Relaxed structures from a DFT study of As on Si's site next to interstitial N in SiC (P63mc); 4H polytype

They can include metastable forms, forms that only their symmetry keeps from distorting, and reference structures, such as a clean host or a free molecule. Many lattices were held, and may come from another functional. Learned potentials proposed many of the starting structures, and made any amorphous part.

A supercell with the defect (1 As, 48 C, 1 N and 47 Si atoms), relaxed in r2SCAN:
97
Lattice="9.2337 5.3311 0 -9.2337 5.3311 0 0 5.3311 10.0772" pbc="T T T"
Si -1.532 2.675 -0.001
Si 1.56 2.679 0.016
Si -3.087 5.31 0.007
Si 0.006 5.316 0.004
Si 3.098 5.307 0.015
Si -4.606 7.984 0.004
Si 4.609 7.992 0.002
Si -1.563 7.916 0.07
Si 1.577 7.911 0.07
C 0.004 10.643 1.792
C -1.535 2.659 1.879
C 1.542 2.674 1.899
C -6.153 5.331 1.884
C -3.082 5.321 1.899
C 0.003 5.332 1.899
C 3.087 5.324 1.907
C 6.161 5.334 1.878
C -4.614 7.99 1.894
C -1.568 7.977 1.931
C 1.574 7.973 1.933
C 4.619 7.99 1.892
Si 0.008 1.74 2.476
Si -4.624 4.435 2.516
Si -1.537 4.434 2.517
Si 1.542 4.439 2.535
Si 4.626 4.436 2.522
Si -6.156 7.107 2.518
Si -3.091 7.097 2.54
Si 0.004 7.119 2.518
Si 6.162 7.109 2.514
Si -1.516 9.785 2.477
Si 1.526 9.779 2.487
Si 3.096 7.097 2.55
C -1.537 4.443 4.417
C 1.533 4.445 4.439
C -6.153 7.115 4.41
C -3.086 7.11 4.431
C 3.089 7.11 4.436
C 6.162 7.12 4.409
C 0 7.153 4.399
C -4.616 9.778 4.414
C -1.541 9.805 4.385
C 1.541 9.792 4.395
C 4.612 9.772 4.408
C 0.002 12.436 4.389
Si -3.088 5.327 5.008
Si 3.077 5.337 5.05
Si -0.004 5.381 4.985
Si -7.704 7.981 5.039
Si -4.627 8.007 5.045
Si -1.549 8.045 4.986
Si 1.554 8.029 5.04
Si 4.625 8.001 5.046
Si 7.712 7.992 5.036
Si -3.082 10.678 5.025
Si 0.003 10.672 5.024
Si 3.078 10.67 5.027
C -0.011 5.729 6.807
C -4.636 8.017 6.934
C 4.638 8.011 6.933
C 1.595 8.09 6.924
C -1.592 8.167 6.882
C -6.172 10.672 6.925
C -3.112 10.69 6.914
C -0.003 10.67 6.922
C 3.109 10.659 6.915
C 6.109 10.65 6.904
C 1.571 13.22 6.918
C -1.537 13.286 6.93
As -1.636 6.385 7.497
Si 1.583 6.316 7.567
Si -6.202 8.89 7.572
Si 0.031 8.923 7.558
Si 3.119 8.918 7.564
Si 6.183 8.866 7.58
Si -3.14 8.957 7.56
Si -1.567 11.516 7.563
Si 1.576 11.488 7.559
Si -4.632 11.569 7.558
Si 4.584 11.576 7.564
Si 0.039 13.841 7.743
N 0.266 4.806 7.846
C -1.547 6.23 9.426
C 1.594 6.287 9.455
C -6.176 8.877 9.466
C -3.088 8.876 9.45
C 0.007 8.879 9.451
C 3.107 8.886 9.46
C 6.178 8.87 9.466
C -4.606 11.542 9.452
C -1.558 11.501 9.46
C 1.569 11.493 9.459
C 4.62 11.548 9.453
C 0.006 13.96 9.616
Si 0.058 5.216 9.774
Si 6.155 10.65 10.072
Si -6.157 10.671 10.072

A supercell with the defect (1 As, 48 C, 1 N and 47 Si atoms), relaxed in HSE06:
97
Lattice="9.2337 5.3311 0 -9.2337 5.3311 0 0 5.3311 10.0772" pbc="T T T"
Si -1.532 2.676 0
Si 1.559 2.679 0.014
Si -3.088 5.309 0.008
Si 0.006 5.317 0.005
Si 3.099 5.307 0.015
Si -4.605 7.984 0.003
Si 4.609 7.992 0.001
Si -1.564 7.913 0.072
Si 1.579 7.909 0.072
C 0.005 10.643 1.786
C -1.534 2.66 1.88
C 1.542 2.673 1.898
C -6.153 5.332 1.883
C -3.082 5.32 1.901
C 0.003 5.332 1.9
C 3.087 5.323 1.907
C 6.161 5.334 1.877
C -4.613 7.99 1.894
C -1.568 7.976 1.934
C 1.574 7.973 1.935
C 4.619 7.99 1.892
Si 0.008 1.738 2.473
Si -4.624 4.435 2.515
Si -1.535 4.434 2.519
Si 1.542 4.438 2.535
Si 4.627 4.436 2.521
Si -6.156 7.107 2.516
Si -3.091 7.096 2.541
Si 0.004 7.119 2.52
Si 6.162 7.109 2.513
Si -1.514 9.786 2.476
Si 1.525 9.78 2.484
Si 3.097 7.097 2.55
C -1.535 4.443 4.421
C 1.534 4.445 4.438
C -6.153 7.115 4.409
C -3.086 7.111 4.433
C 3.09 7.11 4.436
C 6.161 7.12 4.408
C 0.001 7.152 4.403
C -4.615 9.778 4.413
C -1.54 9.805 4.384
C 1.541 9.793 4.393
C 4.613 9.772 4.408
C 0.002 12.435 4.388
Si -3.087 5.328 5.009
Si 3.078 5.337 5.049
Si -0.001 5.38 4.992
Si -7.704 7.981 5.037
Si -4.628 8.007 5.045
Si -1.549 8.045 4.987
Si 1.555 8.031 5.037
Si 4.626 8.001 5.045
Si 7.712 7.989 5.035
Si -3.082 10.677 5.024
Si 0.003 10.672 5.023
Si 3.079 10.67 5.025
C -0.002 5.726 6.822
C -4.638 8.018 6.935
C 4.638 8.013 6.933
C 1.597 8.1 6.92
C -1.592 8.167 6.883
C -6.174 10.674 6.925
C -3.114 10.688 6.913
C -0.003 10.672 6.922
C 3.111 10.661 6.914
C 6.117 10.653 6.906
C 1.569 13.221 6.917
C -1.541 13.278 6.929
As -1.631 6.388 7.5
Si 1.591 6.336 7.561
Si -6.206 8.891 7.573
Si 0.03 8.926 7.558
Si 3.122 8.922 7.564
Si 6.186 8.865 7.58
Si -3.142 8.956 7.56
Si -1.569 11.512 7.563
Si 1.577 11.489 7.559
Si -4.632 11.569 7.558
Si 4.587 11.578 7.564
Si 0.033 13.833 7.746
N 0.232 4.798 7.856
C -1.548 6.234 9.425
C 1.591 6.286 9.447
C -6.177 8.876 9.467
C -3.089 8.875 9.451
C 0.007 8.88 9.451
C 3.107 8.885 9.46
C 6.179 8.87 9.466
C -4.606 11.542 9.453
C -1.559 11.499 9.46
C 1.57 11.492 9.459
C 4.62 11.547 9.453
C 0.006 13.953 9.619
Si 0.056 5.21 9.759
Si -6.159 10.671 10.07
Si 6.156 10.651 10.071

A supercell with the defect (1 As, 48 C, 1 N and 47 Si atoms), relaxed in PBEsol:
97
Lattice="9.2337 5.3311 0 -9.2337 5.3311 0 0 5.3311 10.0772" pbc="T T T"
Si -1.532 2.676 0
Si 1.56 2.682 0.015
Si -3.089 5.308 0.009
Si 0.006 5.319 0.004
Si 3.1 5.307 0.015
Si -4.605 7.983 0.004
Si 4.608 7.991 0.001
Si -1.57 7.911 0.075
Si 1.582 7.907 0.073
C 0.005 10.643 1.777
C -1.534 2.66 1.88
C 1.542 2.674 1.898
C -6.154 5.332 1.883
C -3.082 5.32 1.902
C 0.003 5.333 1.9
C 3.087 5.323 1.907
C 6.161 5.334 1.877
C -4.613 7.99 1.894
C -1.57 7.977 1.937
C 1.576 7.973 1.938
C 4.619 7.99 1.891
Si 0.008 1.738 2.472
Si -4.625 4.434 2.516
Si -1.535 4.434 2.519
Si 1.542 4.439 2.535
Si 4.627 4.435 2.521
Si -6.156 7.107 2.516
Si -3.093 7.095 2.544
Si 0.004 7.119 2.519
Si 6.162 7.109 2.513
Si -1.514 9.786 2.475
Si 1.525 9.781 2.484
Si 3.098 7.096 2.552
C -1.534 4.443 4.421
C 1.536 4.444 4.438
C -6.152 7.116 4.407
C -3.086 7.11 4.435
C 3.09 7.109 4.437
C 6.161 7.121 4.407
C 0.001 7.152 4.404
C -4.615 9.778 4.413
C -1.539 9.807 4.382
C 1.54 9.794 4.39
C 4.612 9.771 4.408
C 0.002 12.436 4.384
Si -3.087 5.327 5.01
Si 3.079 5.337 5.049
Si 0 5.378 4.991
Si -7.704 7.981 5.035
Si -4.628 8.007 5.046
Si -1.548 8.046 4.986
Si 1.555 8.031 5.036
Si 4.626 8.001 5.046
Si 7.712 7.989 5.034
Si -3.082 10.678 5.023
Si 0.003 10.673 5.024
Si 3.079 10.671 5.024
C 0.004 5.721 6.823
C -4.64 8.019 6.935
C 4.639 8.012 6.933
C 1.598 8.105 6.918
C -1.591 8.176 6.88
C 6.112 10.648 6.907
C -6.173 10.674 6.926
C -3.115 10.689 6.911
C -0.003 10.674 6.921
C 3.112 10.662 6.911
C 1.571 13.221 6.913
C -1.545 13.277 6.925
As -1.634 6.391 7.5
Si 1.601 6.344 7.563
Si -6.208 8.893 7.574
Si 0.029 8.926 7.558
Si 3.125 8.924 7.565
Si 6.185 8.866 7.581
Si -3.144 8.959 7.561
Si -1.57 11.511 7.562
Si 1.578 11.486 7.558
Si -4.632 11.57 7.558
Si 4.587 11.579 7.564
Si 0.031 13.817 7.746
N 0.234 4.794 7.858
C -1.547 6.232 9.429
C 1.591 6.287 9.448
C -6.178 8.877 9.467
C -3.089 8.874 9.451
C 0.007 8.881 9.45
C 3.108 8.885 9.459
C 6.178 8.87 9.466
C -4.606 11.541 9.452
C -1.56 11.499 9.459
C 1.57 11.491 9.457
C 4.62 11.548 9.453
C 0.004 13.952 9.624
Si 0.055 5.21 9.77
Si -6.158 10.67 10.07
Si 6.156 10.65 10.071

A supercell with the defect (1 As, 48 C, 1 N and 47 Si atoms), relaxed in RPBE:
97
Lattice="9.2337 5.3311 0 -9.2337 5.3311 0 0 5.3311 10.0772" pbc="T T T"
Si -1.532 2.675 0
Si 1.56 2.683 0.017
Si -3.088 5.308 0.008
Si 0.006 5.319 0.004
Si 3.1 5.307 0.015
Si -4.606 7.983 0.004
Si 4.609 7.992 0.001
Si -1.57 7.913 0.073
Si 1.582 7.908 0.072
C 0.005 10.643 1.781
C -1.534 2.66 1.88
C 1.542 2.675 1.9
C -6.153 5.332 1.884
C -3.082 5.32 1.901
C 0.003 5.333 1.9
C 3.087 5.324 1.907
C 6.16 5.333 1.879
C -4.614 7.99 1.894
C -1.571 7.978 1.936
C 1.576 7.974 1.936
C 4.619 7.99 1.891
Si 0.008 1.739 2.474
Si -4.625 4.434 2.516
Si -1.536 4.434 2.518
Si 1.543 4.44 2.535
Si 4.626 4.435 2.522
Si -6.156 7.107 2.516
Si -3.093 7.095 2.543
Si 0.004 7.12 2.517
Si 6.161 7.109 2.514
Si -1.515 9.786 2.476
Si 1.526 9.78 2.486
Si 3.098 7.096 2.552
C -1.536 4.442 4.418
C 1.535 4.444 4.437
C -6.152 7.115 4.408
C -3.087 7.11 4.434
C 3.089 7.109 4.437
C 6.161 7.121 4.408
C 0.001 7.154 4.399
C -4.615 9.778 4.413
C -1.54 9.808 4.382
C 1.54 9.793 4.392
C 4.611 9.771 4.407
C 0.002 12.436 4.385
Si -3.088 5.326 5.009
Si 3.078 5.337 5.049
Si -0.002 5.379 4.983
Si -7.704 7.981 5.035
Si -4.628 8.007 5.046
Si -1.548 8.046 4.984
Si 1.554 8.029 5.038
Si 4.625 8.001 5.046
Si 7.712 7.99 5.034
Si -3.082 10.678 5.023
Si 0.003 10.673 5.024
Si 3.078 10.67 5.025
C 0 5.724 6.808
C -4.639 8.018 6.935
C 4.637 8.011 6.933
C 1.596 8.097 6.921
C -1.59 8.179 6.879
C 6.104 10.644 6.905
C -6.171 10.673 6.925
C -3.114 10.691 6.912
C -0.004 10.673 6.921
C 3.11 10.66 6.912
C 1.573 13.219 6.913
C -1.543 13.282 6.926
As -1.636 6.388 7.499
Si 1.594 6.33 7.567
Si -6.206 8.892 7.573
Si 0.031 8.925 7.558
Si 3.122 8.921 7.565
Si 6.182 8.865 7.581
Si -3.143 8.959 7.561
Si -1.569 11.514 7.562
Si 1.577 11.486 7.558
Si -4.633 11.569 7.558
Si 4.584 11.578 7.564
Si 0.035 13.821 7.746
N 0.259 4.798 7.851
C -1.546 6.229 9.436
C 1.593 6.288 9.455
C -6.177 8.877 9.466
C -3.088 8.874 9.45
C 0.007 8.88 9.451
C 3.108 8.886 9.46
C 6.178 8.87 9.466
C -4.606 11.541 9.452
C -1.559 11.5 9.459
C 1.57 11.492 9.457
C 4.62 11.548 9.453
C 0.004 13.957 9.624
Si 0.057 5.214 9.784
Si 6.155 10.65 10.072
Si -6.157 10.67 10.071
